4H-CSi, pair made of a missing Si atom and substitutional O on the C site (VSi–OC), 4H polytype, charge +1, spin 3/2, on the hexagonal site of C and the quasi-cubic site of Si, about Cs symmetry, nucleus: C with 3 Si at 1.84 to 1.85 Å, with the most spin, mean of 3 alike by hybrid DFT (HSE06) (remark: a state with opposed spins is lower; not HSE06's ground state) => smallest-magnitude principal value of the ¹³C hyperfine tensor 12.7 MHz, middle principal component of the carbon-13 HFC tensor (ordered by magnitude) 12.9 MHz, largest-magnitude principal value of the ¹³C hyperfine tensor 76.6 MHz, core spin-polarisation contribution to the ¹³C Fermi contact term -24.2 MHz